* GeSi8As7 (P-3m1): HSE06 calculated direct band gap 2.06 eV